Calculated properties

| crystal | symmetry | system | method | remark | result |
|---|---|---|---|---|---|
| MoO2Br2 adsorbed on Mo(110) precovered with 10.7 NH per nm² | - | 1.12 nm² cell | rev-vdW-DF2 | the layer rearranges into a higher form than its reference, and a lower one may exist | q_ads (Bader) -1.56 e; change in work function due to adsorption 1.68 eV; ω_max of the adsorbate (harmonic) 760 cm⁻¹ |
| a bilayer of GaSe-type GaInSe2 (Se-Ga-In-Se from the bottom) on SnSe2 in AbC BaaB stacking | - | sites lettered from the bottom, anions in capitals, strained to a common lattice | optB86b-vdW | not checked against measurements; sensitive to the choice of valence shells | energy relative to AbC AccA stacking 4.38 meV per unit cell; spacing of the atomic planes bounding the van der Waals gap 3.072 angstrom |
| (101) surface of α-cristobalite SiO2 with 4.9 Q³ silanols per nm² | - | reaction O-H* + BEt3 → O-BEt2* + C2H6 (first ligand exchange), 1.63 nm² cell | transition-state theory on HSE06-D3(BJ)//r2SCAN+rVV10 with a CCSD(T) cluster correction | r2SCAN+rVV10 missed its lab check on barriers | base-10 logarithm of the forward reaction rate constant (s⁻¹) from the adsorbed complex at 100 °C -1.9; base-10 logarithm of the forward reaction rate constant (s⁻¹) from the adsorbed complex at 200 °C 1.1; base-10 logarithm of the forward reaction rate constant (s⁻¹) from the adsorbed complex at 300 °C 3.0; base-10 logarithm of the forward reaction rate constant (s⁻¹) from the adsorbed complex at 400 °C 4.3 |
| alpha-Al2O3 | - | Fe in an interstitial position, net spin 3 μB at charge +1 and 2 μB at charge 0 | DD-r2SCAN | such values missed their lab check | vertical emission energy for recombination of a conduction band electron with the defect in charge state +1 0.60 eV; vertical photoionisation energy for electron release from charge state 0 3.21 eV; Eem for hole capture at q = 0 (vertical, if radiative) 6.94 eV; Franck-Condon photoionization energy for hole release from charge +1 9.55 eV |
| cubic SZn | - | Cu substituting for Zn | DD-RSH-CAM | this method missed its lab check on levels | ZPL energy for electron capture by the 0 charge state 1.79 eV; dFC (electron capture, initial charge state 0) 0.27 eV; ⟨ħω⟩ (e⁻ capture, initial q = 0) 31 meV; lower limit on the Huang–Rhys factor for electron capture by a center of charge 0 8.7; classical barrier for nonradiative electron capture in the 0 charge state 2.16 eV; emission maximum assuming radiative electron capture by a center of charge 0 1.52 eV |
| reaction Ru(Me-amd)2(CO)2* → Ru(Me-amd)(CO)2* + Me-amd* on Al-terminated RuAl(100) precovered with 2.5 CH3 per nm² | - | 1.61 nm² cell, Me-amd: N,N'-dimethylacetamidinate | rev-vdW-DF2 | this method missed its lab check on clean surfaces' barriers; the barrier may be far too high, as the path may not begin at the reactant's lowest pose; the clean surface was searched harder than the layer; DFT didn't follow the whole path; the clean surface's value is doubtful; it binds differently on the clean surface | ETS(covered) − ETS(clean), both relative to the gas phase -0.71 eV |
| isolated Nb atom on substrate-free 1T-TiS2 single layer with a cross-layer S vacancy pair on nearest-neighbour top and bottom sites | - | - | rev-vdW-DF2 on r2SCAN+rVV10 geometries | not checked against measurements; the empty opening is metastable; assumes that the spin changes freely | through-plane migration barrier across the sheet from the deepest site 1.02 eV |
| HfO2 | Pca2_1, no. 29 | vacancy–Al defect pair (V_{O}–Al_{Hf}), charge 0, spin 1/2, on the O site with 4 Hf at a mean 2.18 Å, about C1 symmetry | PBEsol on HSE06 geometries | the electron may be partly the host's own | total net spin on aluminum atoms 0.00 electrons; total net spin on hafnium atoms 0.66 electrons; total net spin on oxygen atoms 0.33 electrons |
| regular near-interface Si–Si bond in SiO2/Si(001) model 3 | - | 1.6 Å into the Si from interface 1, total charge 0, reaction: Si-Si + NH3 → Si-NH2 + H-Si | r2SCAN meta-GGA | one path at one site in one model; more than one step, with one saddle converged; only H's modes are counted; not checked against measurements | zero-point energy correction to the forward activation energy, with hydrogen -0.177 eV; zero-point energy contribution to the forward reaction barrier for deuterium -0.125 eV; zero-point correction to the reverse barrier with hydrogen -0.060 eV; zero-point contribution to the barrier of the back reaction with deuterium -0.043 eV; ΔE_ZPE (reaction, H) -0.117 eV; change in reaction energy due to zero-point energy, deuterated -0.083 eV |
| adsorbed SiF4 on bare Al(111) | - | coverage 0.91 per nm², intact | r2SCAN+rVV10 | this method missed its lab check | E_ads (negative for stable adsorption) -0.21 eV |
| reaction Al(C2H5)(hfac)* → Al(C2H5)* + hfac* on Al/Cu-terminated η2-CuAl(001) (axes b < c < a) | - | hfac: hexafluoroacetylacetonate | RPBE//rev-vdW-DF2 | only an estimate, as no saddle converged; further bonds break past the saddle | Ea from the adsorbed reactant 1.83 eV |
| structurally amorphous Ru45Ta30N25 | - | melt-quenched, atoms at rest | r2SCAN + Kubo-Greenwood on PBEsol geometries | this method missed its lab check on glasses; a learned potential made the glass | residual resistivity 190 μΩ cm |
| Hg-substituted InSb (F-43m, 3.12% Hg occupancy on the In site, 4.5×10²⁰ cm⁻³) | - | periodic array of neutral dopants, at the undoped r2SCAN+rVV10 lattice, no spin-orbit coupling | r2SCAN meta-GGA | not checked against measurements | shift of the valence band maximum on doping, referenced to the host atomic cores 0.082 eV; unfolded spectral weight of the valence band maximum 97 %; Hg character at the top of the valence band 1.9 %; doping-induced conduction band edge shift (aligned at the host cores) 0.031 eV; retained spectral weight at the conduction band minimum (CBM) 100 %; Hg contribution to the conduction band minimum 1.2 % |
| thermal ALD of Pt on Pt(111) from Pt(CH3)2(CO)2, then (CH3)2NNH2 | - | doses: 10 Pa for 2 s then 100 Pa for 10 s, with 5 s purges | a mean-field microkinetic model on optB88-vdW//rev-vdW-DF2 (worse than guessing on published processes) | this model missed its lab check; the model has no sink for the precursor's carbon, so any that stays limits growth; saturation is unsure, as dense layers rebuild the surface; self-limited growth, with solid C favoured | net Pt deposition per ALD cycle at 300 °C 4.0 atoms/nm²; net Pt deposition per ALD cycle at 400 °C 5.6 atoms/nm² |
| one S atom on free-standing monolayer 1H-MoS2 with two S vacancies, one in each face and as close as they can be | - | - | r2SCAN+rVV10 | barely checked against measurements | binding energy Eb at the lowest-energy site (with respect to the isolated atom, positive for binding) 5.94 eV; change in adsorption energy from the pristine sheet to the deepest site, negative if more strongly bound -3.93 eV |
| amorphous In-Ga-Zn oxide (In:Ga:Zn = 2:3:1) | - | In atom (with a share of the trapped electrons; neighbours O at 2.12, 2.25, 2.26 and 2.37 Å; nearest metal Ga at 2.51 Å; 3.59 Å from the defect) at interstitial H (charge -1; as a hydroxyl; nearest metals Zn at 2.3 Å, Zn at 2.4 Å, In at 2.6 Å, Ga at 2.6 Å and Ga at 2.7 Å) | HSE06 on r2SCAN geometries | such values missed their lab check, which had only other elements; a learned potential made the glass; metals trap two of the electrons, and in HSE06 such forms are almost never as stable as charge +1; includes a lasting rearrangement of the glass | ¹¹⁵In quadrupolar coupling constant C_Q -532 MHz; asymmetry parameter of the nuclear quadrupole interaction 0.67 |